Relaxed structures from a DFT study of Al at the coincidence interface of Mo(110) with Ti(0001)

They can include metastable forms and reference structures, such as a clean host or a free molecule. Learned potentials proposed many of the starting structures, and made any amorphous part.

A periodic cell (AlMo89Ti56), relaxed in r2SCAN with the first 29 atoms held:
146
Lattice="0 7.7175 0 -13.6428 0 0 -0.4604 0.2847 22.5876" pbc="T T T"
Ti -8.291 3.054 19.287
Ti -9.329 5.986 19.28
Ti -10.351 1.197 19.369
Ti -13.25 1.734 19.386
Ti -2.464 1.994 19.376
Ti -5.329 2.305 19.384
Ti -11.328 4.028 19.397
Ti -0.557 4.403 19.378
Ti -3.414 4.654 19.372
Ti -6.286 5.035 19.383
Ti -12.299 6.763 19.404
Ti -1.513 7.059 19.379
Ti -4.371 7.33 19.373
Ti -7.268 7.846 19.357
Mo -0.627 0.633 21.62
Mo -8.83 0.688 21.631
Mo -3.367 0.73 21.611
Mo -9.736 3.237 21.642
Mo -1.538 3.235 21.611
Mo -4.283 3.332 21.618
Mo -13.357 5.752 21.632
Mo -2.453 5.841 21.608
Mo -7.922 5.859 21.638
Mo -5.194 5.923 21.632
Mo -11.559 0.61 21.684
Mo -6.092 0.772 21.662
Mo -12.452 3.169 21.651
Mo -7.003 3.317 21.664
Mo -10.648 5.784 21.671
Mo -1.997 1.691 1.235
Mo -0.178 4.248 1.241
Mo -2.908 4.272 1.233
Mo -3.815 6.849 1.241
Mo -1.089 6.828 1.233
Mo -12.913 1.673 1.252
Mo -10.168 1.664 1.285
Mo -7.458 1.707 1.297
Mo -4.727 1.708 1.253
Mo -11.082 4.234 1.268
Mo -8.361 4.264 1.305
Mo -5.638 4.286 1.256
Mo -12 6.813 1.264
Mo -9.262 6.82 1.299
Mo -6.551 6.86 1.277
Mo -11.098 0.398 3.489
Mo -8.357 0.403 3.494
Mo -5.62 0.405 3.487
Mo -2.903 0.406 3.479
Mo -0.183 0.395 3.48
Mo -12.007 2.967 3.482
Mo -9.274 2.977 3.495
Mo -6.53 2.975 3.494
Mo -3.809 2.984 3.481
Mo -1.094 2.972 3.476
Mo -12.919 5.536 3.475
Mo -10.188 5.548 3.496
Mo -7.439 5.547 3.489
Mo -1.996 5.547 3.478
Mo -4.716 5.554 3.484
Mo -12.923 1.687 5.711
Mo -10.185 1.687 5.705
Mo -7.443 1.689 5.714
Mo -4.716 1.692 5.724
Mo -1.995 1.684 5.722
Mo -11.102 4.263 5.71
Mo -8.352 4.259 5.704
Mo -5.625 4.268 5.724
Mo -2.902 4.26 5.724
Mo -0.175 4.251 5.728
Mo -12.013 6.831 5.705
Mo -9.267 6.825 5.708
Mo -6.544 6.843 5.732
Mo -3.807 6.834 5.724
Mo -1.09 6.825 5.721
Mo -11.099 0.362 7.891
Mo -8.395 0.441 7.939
Mo -5.628 0.415 7.946
Mo -0.179 0.375 7.947
Mo -11.973 2.928 7.947
Mo -9.268 3.004 7.892
Mo -6.536 3.002 7.938
Mo -12.903 5.519 7.944
Mo -10.181 5.54 7.891
Mo -7.459 5.573 7.934
Mo -2.901 0.4 7.968
Mo -3.81 2.979 7.966
Mo -1.085 2.961 7.954
Mo -1.991 5.533 7.968
Mo -4.72 5.562 7.962
Mo -12.934 1.606 10.116
Al -10.189 1.667 10.122
Mo -7.425 1.767 10.093
Mo -11.096 4.253 10.144
Mo -8.376 4.286 10.129
Mo -11.979 6.792 10.125
Mo -9.25 6.819 10.144
Mo -6.556 6.916 10.14
Mo -4.727 1.741 10.165
Mo -1.992 1.654 10.173
Mo -13.799 4.184 10.16
Mo -5.64 4.348 10.156
Mo -2.905 4.25 10.178
Mo -1.079 6.758 10.172
Mo -3.816 6.864 10.172
Ti -2.89 0.385 12.414
Ti -5.749 0.636 12.406
Ti -8.587 1.128 12.371
Ti -11.782 2.316 12.389
Ti -0.993 2.774 12.42
Ti -3.847 3.037 12.41
Ti -6.704 3.33 12.384
Ti -12.721 5.078 12.426
Ti -1.944 5.447 12.419
Ti -4.796 5.688 12.412
Ti -7.662 6.082 12.413
Ti -13.667 7.812 12.405
Ti -9.686 4.132 12.518
Ti -10.749 7.104 12.482
Ti -7.337 0.269 14.707
Ti -10.34 1.116 14.662
Ti -13.24 1.6 14.748
Ti -2.478 2.015 14.739
Ti -5.371 2.452 14.71
Ti -8.291 3.082 14.722
Ti -11.369 3.859 14.734
Ti -0.556 4.325 14.742
Ti -3.444 4.714 14.739
Ti -6.36 5.199 14.7
Ti -9.323 5.975 14.726
Ti -1.507 7.04 14.731
Ti -4.405 7.431 14.727
Ti -12.314 6.599 14.751
Ti -5.753 0.785 17.044
Ti -6.682 3.506 17.043
Ti -9.688 4.144 17.049
Ti -2.882 0.364 17.054
Ti -8.664 1.294 17.057
Ti -11.663 2.118 17.075
Ti -0.949 2.664 17.059
Ti -3.845 3.064 17.057
Ti -12.634 4.9 17.093
Ti -1.914 5.384 17.051
Ti -4.803 5.777 17.052
Ti -7.642 6.241 17.053
Ti -10.706 7.03 17.063
Ti -13.63 7.646 17.081

A periodic cell (AlMo89Ti56), relaxed in r2SCAN with the first 29 atoms held:
146
Lattice="0 7.7175 0 -13.6428 0 0 -0.4604 0.2847 22.5876" pbc="T T T"
Ti -8.291 3.054 19.287
Ti -9.329 5.986 19.28
Ti -10.351 1.197 19.369
Ti -13.25 1.734 19.386
Ti -2.464 1.994 19.376
Ti -5.329 2.305 19.384
Ti -11.328 4.028 19.397
Ti -0.557 4.403 19.378
Ti -3.414 4.654 19.372
Ti -6.286 5.035 19.383
Ti -12.299 6.763 19.404
Ti -1.513 7.059 19.379
Ti -4.371 7.33 19.373
Ti -7.268 7.846 19.357
Mo -0.627 0.633 21.62
Mo -8.83 0.688 21.631
Mo -3.367 0.73 21.611
Mo -9.736 3.237 21.642
Mo -1.538 3.235 21.611
Mo -4.283 3.332 21.618
Mo -13.357 5.752 21.632
Mo -2.453 5.841 21.608
Mo -7.922 5.859 21.638
Mo -5.194 5.923 21.632
Mo -11.559 0.61 21.684
Mo -6.092 0.772 21.662
Mo -12.452 3.169 21.651
Mo -7.003 3.317 21.664
Mo -10.648 5.784 21.671
Mo -1.994 1.691 1.233
Mo -0.176 4.248 1.24
Mo -2.906 4.271 1.236
Mo -3.812 6.849 1.237
Mo -1.088 6.827 1.236
Mo -12.912 1.673 1.252
Mo -10.166 1.662 1.287
Mo -7.456 1.705 1.298
Mo -4.723 1.706 1.251
Mo -11.083 4.233 1.269
Mo -8.362 4.263 1.303
Mo -5.638 4.285 1.26
Mo -11.998 6.811 1.264
Mo -9.264 6.815 1.297
Mo -6.55 6.858 1.28
Mo -11.097 0.398 3.489
Mo -8.354 0.401 3.494
Mo -5.617 0.399 3.486
Mo -2.908 0.406 3.486
Mo -0.18 0.392 3.478
Mo -12.002 2.965 3.482
Mo -9.272 2.977 3.493
Mo -6.526 2.972 3.482
Mo -3.805 2.977 3.478
Mo -1.091 2.969 3.478
Mo -12.916 5.537 3.477
Mo -10.176 5.543 3.501
Mo -7.44 5.547 3.489
Mo -1.993 5.544 3.478
Mo -4.712 5.551 3.482
Mo -12.917 1.684 5.718
Mo -10.181 1.674 5.706
Mo -7.448 1.671 5.686
Mo -4.731 1.703 5.748
Mo -1.99 1.675 5.715
Mo -8.331 4.24 5.732
Mo -0.179 4.247 5.721
Mo -11.099 4.262 5.705
Mo -5.611 4.277 5.691
Mo -2.898 4.262 5.718
Mo -12.008 6.824 5.714
Mo -9.27 6.826 5.703
Mo -6.531 6.834 5.709
Mo -3.8 6.83 5.719
Mo -1.087 6.825 5.722
Mo -11.075 0.367 7.911
Mo -8.347 0.44 7.912
Mo -5.615 0.383 7.944
Mo -11.978 2.942 7.928
Mo -9.3 2.975 7.896
Al -6.532 2.997 7.923
Mo -12.898 5.511 7.944
Mo -10.166 5.542 7.899
Mo -7.467 5.593 7.915
Mo -2.903 0.381 7.968
Mo -0.167 0.384 7.951
Mo -3.768 2.974 7.955
Mo -1.088 2.952 7.96
Mo -4.737 5.526 7.953
Mo -1.987 5.54 7.966
Mo -12.901 1.599 10.122
Mo -7.439 1.695 10.125
Mo -4.755 1.762 10.134
Mo -11.073 4.218 10.147
Mo -8.304 4.265 10.074
Mo -11.995 6.763 10.121
Mo -6.53 6.902 10.129
Mo -1.99 1.649 10.18
Mo -10.161 1.663 10.167
Mo -13.805 4.166 10.151
Mo -5.631 4.341 10.161
Mo -2.9 4.257 10.179
Mo -9.259 6.821 10.158
Mo -1.073 6.767 10.169
Mo -3.812 6.859 10.18
Ti -2.901 0.398 12.403
Ti -5.753 0.675 12.393
Ti -11.734 2.268 12.428
Ti -0.99 2.768 12.416
Ti -3.852 3.051 12.409
Ti -6.706 3.37 12.382
Ti -12.712 5.063 12.408
Ti -1.943 5.449 12.417
Ti -4.798 5.727 12.427
Ti -7.696 6.118 12.387
Ti -13.674 7.793 12.408
Ti -8.69 1.254 12.465
Ti -9.686 4.156 12.481
Ti -10.722 7.077 12.49
Ti -7.322 0.275 14.704
Ti -10.366 1.098 14.737
Ti -13.251 1.605 14.744
Ti -2.482 2.023 14.731
Ti -5.39 2.471 14.703
Ti -8.302 3.114 14.717
Ti -11.361 3.86 14.734
Ti -0.558 4.328 14.737
Ti -3.445 4.727 14.738
Ti -6.372 5.22 14.695
Ti -9.327 5.986 14.733
Ti -12.321 6.592 14.746
Ti -1.523 7.041 14.731
Ti -4.406 7.461 14.728
Ti -5.757 0.792 17.046
Ti -6.684 3.52 17.04
Ti -7.642 6.253 17.05
Ti -2.881 0.372 17.054
Ti -8.657 1.297 17.064
Ti -11.676 2.13 17.088
Ti -0.956 2.668 17.059
Ti -3.848 3.069 17.055
Ti -9.694 4.147 17.051
Ti -12.64 4.904 17.092
Ti -1.916 5.388 17.052
Ti -4.806 5.785 17.05
Ti -10.716 7.028 17.071
Ti -13.629 7.65 17.077

A periodic cell (AlMo90Ti56), relaxed in r2SCAN with the first 29 atoms held:
147
Lattice="0 7.7175 0 -13.6428 0 0 -0.4604 0.2847 22.5876" pbc="T T T"
Ti -8.291 3.054 19.287
Ti -9.329 5.986 19.28
Ti -10.351 1.197 19.369
Ti -13.25 1.734 19.386
Ti -2.464 1.994 19.376
Ti -5.329 2.305 19.384
Ti -11.328 4.028 19.397
Ti -0.557 4.403 19.378
Ti -3.414 4.654 19.372
Ti -6.286 5.035 19.383
Ti -12.299 6.763 19.404
Ti -1.513 7.059 19.379
Ti -4.371 7.33 19.373
Ti -7.268 7.846 19.357
Mo -0.627 0.633 21.62
Mo -8.83 0.688 21.631
Mo -3.367 0.73 21.611
Mo -9.736 3.237 21.642
Mo -1.538 3.235 21.611
Mo -4.283 3.332 21.618
Mo -13.357 5.752 21.632
Mo -2.453 5.841 21.608
Mo -7.922 5.859 21.638
Mo -5.194 5.923 21.632
Mo -11.559 0.61 21.684
Mo -6.092 0.772 21.662
Mo -12.452 3.169 21.651
Mo -7.003 3.317 21.664
Mo -10.648 5.784 21.671
Mo -4.743 1.713 1.248
Mo -2.012 1.697 1.227
Mo -2.923 4.276 1.226
Mo -0.191 4.254 1.237
Mo -1.103 6.833 1.229
Mo -3.833 6.854 1.237
Mo -12.926 1.679 1.251
Mo -10.184 1.669 1.287
Mo -7.476 1.711 1.298
Mo -11.096 4.239 1.266
Mo -8.378 4.269 1.303
Mo -5.656 4.292 1.257
Mo -12.014 6.818 1.263
Mo -9.277 6.822 1.302
Mo -6.57 6.865 1.272
Mo -11.123 0.41 3.485
Mo -8.386 0.412 3.494
Mo -5.656 0.415 3.485
Mo -2.934 0.417 3.468
Mo -0.21 0.407 3.469
Mo -12.034 2.978 3.48
Mo -9.302 2.987 3.495
Mo -6.564 2.984 3.489
Mo -3.843 2.993 3.47
Mo -1.121 2.984 3.468
Mo -12.94 5.548 3.467
Mo -10.215 5.56 3.491
Mo -7.472 5.554 3.495
Mo -4.752 5.563 3.47
Mo -2.028 5.558 3.467
Mo -12.957 1.697 5.695
Mo -10.225 1.699 5.714
Mo -7.493 1.706 5.72
Mo -4.77 1.708 5.707
Mo -2.043 1.702 5.692
Mo -11.139 4.273 5.714
Mo -8.404 4.277 5.716
Mo -5.666 4.272 5.729
Mo -2.954 4.283 5.7
Mo -0.226 4.274 5.693
Mo -12.056 6.849 5.716
Mo -9.314 6.845 5.716
Mo -6.584 6.848 5.72
Mo -3.861 6.849 5.701
Mo -1.131 6.841 5.692
Mo -11.15 0.423 7.921
Mo -8.417 0.427 7.934
Mo -5.693 0.42 7.938
Mo -2.975 0.395 7.893
Mo -0.262 0.434 7.946
Mo -12.055 2.998 7.907
Mo -9.325 2.997 7.93
Mo -6.6 3 7.941
Mo -1.135 3.002 7.886
Mo -12.972 5.569 7.921
Mo -10.234 5.57 7.931
Mo -7.509 5.57 7.943
Mo -4.788 5.564 7.943
Mo -2.061 5.556 7.907
Mo -3.849 2.968 7.964
Mo -12.955 1.688 10.123
Mo -10.259 1.697 10.125
Mo -7.527 1.738 10.148
Mo -4.83 1.729 10.143
Al -2.082 1.708 10.131
Mo -0.275 4.226 10.11
Mo -11.16 4.281 10.124
Mo -2.989 4.3 10.124
Mo -12.073 6.821 10.101
Mo -1.153 6.823 10.132
Mo -9.35 6.861 10.145
Mo -3.855 6.907 10.136
Mo -8.435 4.297 10.154
Mo -5.7 4.323 10.152
Mo -6.621 6.881 10.155
Mo -0.318 0.395 12.31
Ti -8.53 0.494 12.345
Ti -12.036 3.041 12.283
Ti -3.842 3.003 12.342
Ti -13.069 5.612 12.31
Ti -2.939 0.329 12.426
Ti -11.354 0.369 12.362
Ti -5.729 0.516 12.383
Ti -1.034 2.896 12.419
Ti -9.383 3.019 12.356
Ti -6.615 3.142 12.401
Ti -2.09 5.416 12.38
Ti -10.363 5.531 12.404
Ti -4.792 5.626 12.373
Ti -7.563 5.725 12.403
Ti -13.116 1.564 14.639
Ti -2.385 1.968 14.682
Ti -5.252 2.357 14.73
Ti -3.375 4.653 14.739
Ti -12.152 6.579 14.746
Ti -1.383 6.981 14.656
Ti -7.219 0.228 14.776
Ti -10.236 1.072 14.825
Ti -11.199 3.839 14.774
Ti -0.45 4.305 14.754
Ti -6.223 5.118 14.752
Ti -4.337 7.353 14.751
Ti -8.253 3.116 14.872
Ti -9.26 5.983 14.916
Ti -2.838 0.339 17.035
Ti -0.921 2.622 17.041
Ti -3.788 3.03 17.032
Ti -6.608 3.462 17.045
Ti -1.888 5.365 17.036
Ti -7.561 6.19 17.05
Ti -13.6 7.617 17.037
Ti -5.7 0.752 17.059
Ti -8.613 1.227 17.064
Ti -11.696 2.105 17.062
Ti -9.692 4.086 17.079
Ti -12.608 4.882 17.068
Ti -4.749 5.742 17.057
Ti -10.735 7.005 17.093

A periodic cell (Mo90Ti56), relaxed in r2SCAN with the first 29 atoms held:
146
Lattice="0 7.7175 0 -13.6428 0 0 -0.4604 0.2847 22.5876" pbc="T T T"
Ti -8.291 3.054 19.287
Ti -9.329 5.986 19.28
Ti -10.351 1.197 19.369
Ti -13.25 1.734 19.386
Ti -2.464 1.994 19.376
Ti -5.329 2.305 19.384
Ti -11.328 4.028 19.397
Ti -0.557 4.403 19.378
Ti -3.414 4.654 19.372
Ti -6.286 5.035 19.383
Ti -12.299 6.763 19.404
Ti -1.513 7.059 19.379
Ti -4.371 7.33 19.373
Ti -7.268 7.846 19.357
Mo -0.627 0.633 21.62
Mo -8.83 0.688 21.631
Mo -3.367 0.73 21.611
Mo -9.736 3.237 21.642
Mo -1.538 3.235 21.611
Mo -4.283 3.332 21.618
Mo -13.357 5.752 21.632
Mo -2.453 5.841 21.608
Mo -7.922 5.859 21.638
Mo -5.194 5.923 21.632
Mo -11.559 0.61 21.684
Mo -6.092 0.772 21.662
Mo -12.452 3.169 21.651
Mo -7.003 3.317 21.664
Mo -10.648 5.784 21.671
Mo -4.748 1.72 1.25
Mo -2.016 1.703 1.23
Mo -2.928 4.283 1.228
Mo -0.195 4.26 1.24
Mo -1.106 6.839 1.231
Mo -3.838 6.86 1.239
Mo -12.928 1.686 1.251
Mo -10.186 1.676 1.288
Mo -7.479 1.718 1.3
Mo -11.098 4.246 1.269
Mo -8.381 4.275 1.306
Mo -5.66 4.299 1.261
Mo -12.018 6.825 1.264
Mo -9.281 6.83 1.305
Mo -6.573 6.871 1.276
Mo -11.128 0.421 3.49
Mo -8.394 0.424 3.501
Mo -5.665 0.428 3.494
Mo -2.944 0.431 3.471
Mo -0.219 0.42 3.473
Mo -12.039 2.99 3.483
Mo -9.306 3 3.501
Mo -6.573 2.997 3.494
Mo -3.852 3.005 3.474
Mo -1.129 2.996 3.47
Mo -12.947 5.56 3.472
Mo -10.22 5.57 3.495
Mo -7.48 5.567 3.501
Mo -4.761 5.577 3.478
Mo -2.037 5.573 3.47
Mo -12.962 1.716 5.698
Mo -10.23 1.718 5.723
Mo -7.504 1.72 5.736
Mo -4.783 1.723 5.718
Mo -2.055 1.723 5.705
Mo -11.145 4.292 5.719
Mo -8.415 4.294 5.727
Mo -5.686 4.293 5.731
Mo -2.969 4.301 5.703
Mo -0.24 4.29 5.696
Mo -12.059 6.865 5.712
Mo -9.323 6.863 5.728
Mo -6.601 6.868 5.732
Mo -3.872 6.875 5.717
Mo -1.145 6.865 5.693
Mo -11.161 0.447 7.936
Mo -2.977 0.434 7.924
Mo -0.266 0.456 7.94
Mo -12.071 3.031 7.903
Mo -1.154 3.018 7.896
Mo -12.983 5.6 7.909
Mo -10.251 5.59 7.941
Mo -4.81 5.587 7.944
Mo -2.069 5.587 7.899
Mo -5.703 0.442 7.968
Mo -8.438 0.451 7.965
Mo -9.345 3.02 7.952
Mo -6.619 3.018 7.958
Mo -3.877 2.996 7.958
Mo -7.528 5.589 7.963
Mo -13.002 1.703 10.1
Mo -10.329 1.741 10.148
Mo -11.213 4.299 10.142
Mo -3.016 4.322 10.084
Mo -0.273 4.308 10.086
Mo -12.083 6.864 10.119
Mo -3.87 6.871 10.144
Mo -1.168 6.867 10.142
Mo -4.811 1.738 10.162
Mo -7.554 1.759 10.175
Mo -8.479 4.31 10.178
Mo -5.731 4.312 10.168
Mo -9.37 6.887 10.17
Mo -6.639 6.891 10.172
Ti -2.045 1.807 10.257
Ti -13.011 5.717 12.31
Mo -0.366 0.41 12.365
Ti -11.392 0.482 12.4
Ti -5.716 0.481 12.388
Ti -8.532 0.572 12.378
Ti -12.767 3.025 12.371
Ti -9.64 3.004 12.398
Ti -3.815 2.955 12.353
Ti -6.682 3.108 12.418
Ti -1.929 5.095 12.385
Ti -10.315 5.633 12.386
Ti -4.749 5.564 12.399
Ti -7.555 5.735 12.413
Ti -2.976 7.855 12.431
Ti -2.203 1.975 14.458
Ti -1.369 6.923 14.632
Ti -5.215 2.313 14.704
Ti -11.231 3.773 14.703
Ti -3.349 4.645 14.746
Ti -6.206 5.074 14.745
Ti -7.193 0.195 14.778
Ti -10.194 1.035 14.842
Ti -13.066 1.469 14.759
Ti -8.247 3.067 14.842
Ti -0.424 4.242 14.751
Ti -12.132 6.536 14.757
Ti -4.356 7.348 14.786
Ti -9.262 5.921 14.915
Ti -2.794 0.354 16.985
Ti -0.944 2.592 16.975
Ti -3.76 2.976 17.003
Ti -6.585 3.446 17.037
Ti -1.874 5.363 17.043
Ti -7.552 6.165 17.038
Ti -13.595 7.553 17.047
Ti -5.705 0.74 17.067
Ti -8.591 1.204 17.074
Ti -11.662 2.098 17.075
Ti -9.689 4.059 17.064
Ti -12.57 4.843 17.061
Ti -4.737 5.711 17.059
Ti -10.726 6.99 17.091

A slab (AlMo89Ti56, net moment 15.3 μB), relaxed in r2SCAN with the first 29 atoms held:
146
Lattice="0 7.7175 0 -13.6428 0 0 0 0 33.23" pbc="T T F"
Ti -8.291 3.054 13.339
Ti -9.329 5.986 13.331
Ti -7.268 0.128 13.408
Ti -10.351 1.197 13.42
Ti -13.25 1.734 13.438
Ti -2.464 1.994 13.427
Ti -5.329 2.305 13.435
Ti -11.328 4.028 13.448
Ti -0.557 4.403 13.429
Ti -3.414 4.654 13.423
Ti -6.286 5.035 13.434
Ti -1.513 7.059 13.43
Ti -4.371 7.33 13.424
Ti -12.299 6.763 13.455
Mo -11.559 0.61 15.735
Mo -0.627 0.633 15.671
Mo -8.83 0.688 15.682
Mo -3.367 0.73 15.662
Mo -6.092 0.772 15.713
Mo -12.452 3.169 15.702
Mo -9.736 3.237 15.693
Mo -1.538 3.235 15.662
Mo -7.003 3.317 15.715
Mo -4.283 3.332 15.669
Mo -13.357 5.752 15.683
Mo -10.648 5.784 15.722
Mo -2.453 5.841 15.659
Mo -7.922 5.859 15.689
Mo -5.194 5.923 15.683
Ti -2.847 0.357 6.502
Ti -5.771 0.871 6.511
Ti -8.691 1.438 6.547
Ti -0.887 2.578 6.521
Ti -3.816 3.102 6.497
Ti -6.745 3.626 6.517
Ti -12.584 4.789 6.542
Ti -1.868 5.326 6.511
Ti -4.792 5.843 6.504
Ti -7.721 6.389 6.529
Ti -13.558 7.545 6.532
Ti -11.606 2.023 6.557
Ti -9.655 4.207 6.569
Ti -10.628 6.975 6.571
Ti -7.359 0.357 8.716
Ti -13.221 1.526 8.727
Ti -2.49 2.04 8.695
Ti -5.396 2.558 8.689
Ti -8.325 3.122 8.736
Ti -11.281 3.738 8.742
Ti -0.55 4.275 8.714
Ti -3.462 4.778 8.697
Ti -6.381 5.315 8.696
Ti -12.252 6.493 8.734
Ti -1.523 7.018 8.701
Ti -4.43 7.524 8.694
Ti -10.294 0.977 8.754
Ti -9.306 5.912 8.753
Ti -2.871 0.363 11.103
Ti -5.747 0.804 11.101
Ti -0.94 2.641 11.117
Ti -3.835 3.071 11.105
Ti -6.68 3.533 11.102
Ti -9.683 4.142 11.143
Ti -1.906 5.368 11.108
Ti -4.793 5.792 11.104
Ti -7.642 6.266 11.124
Ti -13.609 7.62 11.134
Ti -8.657 1.309 11.152
Ti -11.661 2.094 11.158
Ti -12.625 4.871 11.15
Ti -10.696 6.999 11.151
Mo -10.63 1.949 17.927
Mo -13.371 1.958 17.889
Mo -7.921 1.992 17.936
Mo -5.189 1.993 17.886
Mo -2.457 1.977 17.868
Mo -11.54 4.518 17.906
Mo -8.824 4.549 17.943
Mo -0.637 4.533 17.877
Mo -6.102 4.574 17.897
Mo -3.367 4.557 17.865
Mo -12.46 7.096 17.904
Mo -9.724 7.103 17.94
Mo -7.017 7.145 17.91
Mo -4.278 7.134 17.876
Mo -1.549 7.113 17.868
Mo -11.557 0.685 20.129
Mo -8.82 0.687 20.137
Mo -6.086 0.69 20.126
Mo -3.364 0.694 20.112
Mo -0.641 0.682 20.113
Mo -12.468 3.255 20.125
Mo -9.736 3.263 20.138
Mo -6.997 3.26 20.13
Mo -4.274 3.27 20.112
Mo -1.552 3.258 20.112
Mo -13.371 5.825 20.112
Mo -10.649 5.834 20.136
Mo -7.906 5.831 20.135
Mo -5.185 5.839 20.11
Mo -2.457 5.834 20.112
Mo -13.374 1.969 22.348
Mo -5.182 1.981 22.349
Mo -2.456 1.975 22.332
Mo -0.643 4.543 22.349
Mo -3.367 4.554 22.343
Mo -4.271 7.124 22.349
Mo -1.546 7.113 22.344
Mo -10.645 1.971 22.36
Mo -7.911 1.977 22.358
Mo -11.557 4.542 22.359
Mo -8.824 4.548 22.357
Mo -6.082 4.551 22.364
Mo -12.474 7.116 22.363
Mo -9.731 7.118 22.358
Mo -6.999 7.124 22.359
Mo -11.555 0.681 24.584
Mo -8.824 0.691 24.598
Mo -6.092 0.693 24.592
Mo -3.373 0.675 24.556
Mo -0.667 0.701 24.611
Mo -4.246 3.247 24.612
Mo -12.463 3.257 24.592
Mo -9.732 3.257 24.598
Mo -7.001 3.268 24.585
Mo -1.54 3.273 24.555
Mo -13.376 5.825 24.589
Mo -10.648 5.833 24.593
Mo -7.909 5.834 24.593
Mo -5.18 5.841 24.59
Mo -2.457 5.833 24.586
Mo -13.322 1.939 26.702
Mo -10.646 1.973 26.722
Mo -7.911 1.976 26.722
Mo -5.234 2.009 26.702
Mo -8.817 4.534 26.708
Mo -0.688 4.495 26.719
Mo -11.57 4.552 26.713
Mo -6.082 4.579 26.72
Mo -3.416 4.586 26.708
Mo -12.474 7.086 26.721
Mo -9.74 7.134 26.709
Mo -6.987 7.113 26.713
Mo -1.497 7.081 26.709
Mo -4.225 7.171 26.719
Al -2.456 1.975 26.861

A slab (AlMo90Ti56, net moment 15.3 μB), relaxed in r2SCAN with the first 29 atoms held:
147
Lattice="0 7.7175 0 -13.6428 0 0 0 0 33.23" pbc="T T F"
Ti -8.291 3.054 13.339
Ti -9.329 5.986 13.331
Ti -7.268 0.128 13.408
Ti -10.351 1.197 13.42
Ti -13.25 1.734 13.438
Ti -2.464 1.994 13.427
Ti -5.329 2.305 13.435
Ti -11.328 4.028 13.448
Ti -0.557 4.403 13.429
Ti -3.414 4.654 13.423
Ti -6.286 5.035 13.434
Ti -1.513 7.059 13.43
Ti -4.371 7.33 13.424
Ti -12.299 6.763 13.455
Mo -11.559 0.61 15.735
Mo -0.627 0.633 15.671
Mo -8.83 0.688 15.682
Mo -3.367 0.73 15.662
Mo -6.092 0.772 15.713
Mo -12.452 3.169 15.702
Mo -9.736 3.237 15.693
Mo -1.538 3.235 15.662
Mo -7.003 3.317 15.715
Mo -4.283 3.332 15.669
Mo -13.357 5.752 15.683
Mo -10.648 5.784 15.722
Mo -2.453 5.841 15.659
Mo -7.922 5.859 15.689
Mo -5.194 5.923 15.683
Ti -2.847 0.354 6.502
Ti -5.771 0.869 6.511
Ti -8.691 1.436 6.548
Ti -0.887 2.575 6.522
Ti -3.815 3.099 6.498
Ti -6.745 3.623 6.518
Ti -12.584 4.786 6.543
Ti -1.868 5.323 6.512
Ti -4.792 5.84 6.505
Ti -7.72 6.387 6.53
Ti -13.557 7.543 6.533
Ti -11.606 2.02 6.558
Ti -9.655 4.204 6.57
Ti -10.628 6.973 6.572
Ti -7.359 0.355 8.716
Ti -13.22 1.524 8.728
Ti -2.49 2.038 8.695
Ti -5.396 2.556 8.69
Ti -8.325 3.12 8.736
Ti -11.281 3.735 8.742
Ti -0.55 4.273 8.715
Ti -3.462 4.776 8.697
Ti -6.381 5.313 8.697
Ti -12.252 6.491 8.734
Ti -1.523 7.015 8.701
Ti -4.431 7.522 8.695
Ti -10.293 0.974 8.755
Ti -9.306 5.91 8.754
Ti -2.871 0.362 11.103
Ti -5.747 0.803 11.101
Ti -0.94 2.64 11.117
Ti -3.835 3.07 11.105
Ti -6.679 3.532 11.102
Ti -9.681 4.14 11.144
Ti -1.906 5.367 11.108
Ti -4.793 5.791 11.104
Ti -7.641 6.265 11.125
Ti -13.609 7.618 11.134
Ti -8.655 1.308 11.153
Ti -11.66 2.093 11.159
Ti -12.624 4.87 11.151
Ti -10.695 6.998 11.152
Mo -10.629 1.949 17.925
Mo -13.37 1.957 17.888
Mo -7.924 1.991 17.933
Mo -5.19 1.993 17.886
Mo -2.457 1.977 17.867
Mo -11.543 4.519 17.909
Mo -8.826 4.548 17.943
Mo -0.636 4.533 17.876
Mo -6.105 4.573 17.896
Mo -3.37 4.557 17.866
Mo -12.459 7.097 17.902
Mo -9.724 7.103 17.94
Mo -7.017 7.143 17.914
Mo -4.278 7.135 17.874
Mo -1.547 7.112 17.87
Mo -11.56 0.682 20.13
Mo -8.822 0.688 20.139
Mo -6.089 0.693 20.122
Mo -3.367 0.692 20.107
Mo -0.644 0.679 20.111
Mo -12.466 3.252 20.125
Mo -9.736 3.264 20.138
Mo -6.995 3.262 20.13
Mo -4.272 3.269 20.111
Mo -1.552 3.256 20.106
Mo -13.375 5.822 20.118
Mo -10.649 5.832 20.135
Mo -7.908 5.832 20.137
Mo -5.182 5.84 20.117
Mo -2.458 5.833 20.107
Mo -13.378 1.974 22.346
Mo -2.456 1.973 22.346
Mo -3.364 4.545 22.343
Mo -0.643 4.549 22.346
Mo -4.274 7.12 22.345
Mo -1.553 7.119 22.342
Mo -10.645 1.972 22.363
Mo -7.912 1.974 22.356
Mo -5.184 1.975 22.352
Mo -11.556 4.545 22.361
Mo -8.823 4.546 22.362
Mo -6.09 4.547 22.353
Mo -12.467 7.118 22.356
Mo -9.734 7.117 22.363
Mo -7.002 7.116 22.359
Mo -11.559 0.694 24.588
Mo -8.815 0.695 24.581
Mo -6.092 0.688 24.593
Mo -3.363 0.688 24.59
Mo -0.633 0.679 24.596
Mo -12.476 3.253 24.576
Mo -9.734 3.253 24.591
Mo -7.011 3.267 24.603
Mo -4.278 3.258 24.591
Mo -1.55 3.258 24.587
Mo -13.386 5.833 24.586
Mo -10.647 5.832 24.593
Mo -7.902 5.832 24.593
Mo -5.182 5.831 24.587
Mo -2.459 5.832 24.582
Mo -13.383 1.964 26.708
Mo -10.647 1.975 26.722
Mo -7.908 1.981 26.708
Mo -5.178 1.972 26.721
Mo -2.464 1.969 26.721
Mo -11.59 4.5 26.708
Mo -3.367 4.539 26.717
Mo -6.095 4.551 26.726
Mo -0.667 4.559 26.724
Mo -6.979 7.102 26.726
Mo -4.272 7.119 26.717
Mo -1.549 7.11 26.725
Mo -9.703 7.166 26.707
Mo -8.841 4.567 26.793
Mo -12.451 7.098 26.793
Al -10.645 5.835 28.668
